DFT results

With r2SCAN+rVV10, we obtain for C49 ZrSi2(010)/orthorhombic SrZrO3(010) (remark: this method failed a lab check: work of separation) a W_sep of 1.78 J/m².
With r2SCAN+rVV10, we obtain for cubic Ta3Al2C(110)/tetragonal TiAl3(101) a W_sep of 3.62 J/m², a minimum interfacial distance of 2.46 Å and a ΔΦ (film relative to the substrate) of -0.384 eV.